DFT results

formula, space group, system, method, remark, result
monoclinic Al2As3In, Cm, -, MACE-MPA-0 (machine-learned potential), -, lowest optical phonon frequency at Γ (imaginary shown as negative) 47.43 cm-1
w-BN, -, under biaxial strain of -2.25% in the (0001) plane, DFT-PBEsol, -, lowest optical phonon frequency at Γ (imaginary shown as negative) 472.1 cm-1
F2Ni, -, atomically thin sheet, DFT (LDA), doubtful, lowest optical phonon frequency at Γ (imaginary shown as negative) 311.0 cm-1
rhombohedral Li2NbO6V, R3, -, DFT-PBE, -, lowest optical phonon frequency at Γ (imaginary shown as negative) 155.5 cm-1
Cu2InScO4, P-3m1, on the lattice of Cu2InAlO4, DFT (r2SCAN), -, lowest optical phonon frequency at Γ (imaginary shown as negative) 27.14 cm-1
rhombohedral AlBNa2O6Zr, R3m, -, MACE-MPA-0 (machine-learned potential), -, lowest optical phonon frequency at Γ (imaginary shown as negative) -175.8 cm-1
rhombohedral ordered InSe0.5S0.5, R3m, +1.5% biaxial (0001) strain at constant perpendicular cell length, optB88-vdW, -, lowest optical phonon frequency at Γ (imaginary shown as negative) 40.69 cm-1
rhombohedral HfO6SnZn2, R3, -, SevenNet-0 (machine-learned potential), -, lowest optical phonon frequency at Γ (imaginary shown as negative) 78.54 cm-1
trigonal GaN3Y2, P3m1, -, DFT-PBEsol, -, lowest optical phonon frequency at Γ (imaginary shown as negative) 54.99 cm-1
C, -, "atomically thin sheet, biaxially strained in plane by -1.2%", SevenNet-0 (machine-learned potential), -, lowest optical phonon frequency at Γ (imaginary shown as negative) 848.2 cm-1
cubic HfNb2, Fd-3m, -, SevenNet-l3i5 (machine-learned potential), -, lowest optical phonon frequency at Γ (imaginary shown as negative) 69.17 cm-1
tetragonal PTa, I4_1md, under uniaxial strain of -4.5% in the [100] direction, PET-OMAD-S (machine-learned potential), -, lowest optical phonon frequency at Γ (imaginary shown as negative) 133.5 cm-1
rhombohedral InO3Sc, R3c, -, DFT (r2SCAN), -, lowest optical phonon frequency at Γ (imaginary shown as negative) 145.3 cm-1
trigonal ordered Sn0.25Si0.75, P3m1, -, PET-OMAD-S (machine-learned potential), -, lowest optical phonon frequency at Γ (imaginary shown as negative) 62.48 cm-1
SnSiC2, P3m1, -, DFT-PBEsol, -, lowest optical phonon frequency at Γ (imaginary shown as negative) 165.9 cm-1; direction-averaged optical dielectric constant 8.339; orientationally averaged refractive index in the long-wavelength limit 2.888; ne − no 0.149
tetragonal Mg2MnO6Ti, P4/mmm, -, SevenNet-l3i5 (machine-learned potential), not the ground state, lowest optical phonon frequency at Γ (imaginary shown as negative) -279.2 cm-1
CoCu3Al4, P3m1, -, PET-OMat-S (machine-learned potential), -, lowest optical phonon frequency at Γ (imaginary shown as negative) 49.16 cm-1
rhombohedral ordered GaTe0.5Se0.5, R3m, -1.5% biaxial (0001) strain at constant perpendicular cell length, MACE-MPA-0+D3(BJ) (machine-learned potential), -, lowest optical phonon frequency at Γ (imaginary shown as negative) 52.48 cm-1
tetragonal ordered CeSn0.5Si0.5O4, I-4m2, +2% biaxial (110) strain at constant perpendicular cell length, DFT-PBE, -, lowest optical phonon frequency at Γ (imaginary shown as negative) 57.90 cm-1
rhombohedral ordered CsCl0.5Br0.5, R-3m, -, PET-OMat-S+D3(BJ) (machine-learned potential), -, lowest optical phonon frequency at Γ (imaginary shown as negative) 46.26 cm-1
HfO2, P42/nmc, +3% uniaxial strain along [100], DFT-PBE, -, lowest optical phonon frequency at Γ (imaginary shown as negative) -111.0 cm-1
BaPbGe2O6, P4/mmm, -, MACE-MPA-0 (machine-learned potential), -, lowest optical phonon frequency at Γ (imaginary shown as negative) 36.31 cm-1
trigonal ordered Cd0.5Hg0.5S0.5Se0.5, P3m1, under biaxial strain of -3% in the (0001) plane, DFT (r2SCAN), -, lowest optical phonon frequency at Γ (imaginary shown as negative) 22.19 cm-1
delafossite YCuO2, R-3m, +1% uniaxial strain along [0001], DFT-PBEsol, -, lowest optical phonon frequency at Γ (imaginary shown as negative) 123.9 cm-1; direction-averaged optical dielectric constant 5.020; orientationally averaged refractive index in the long-wavelength limit 2.240; ne − no -0.129